Simulation summary

[r2SCAN+rVV10] V7Te10 [#12], (100)-oriented surface: γ_surf = 0.68 J/m^2
[r2SCAN meta-GGA] TbCoGe2 [Cmcm], (151) surface, no spin: γ_surf = 1.40 J/m^2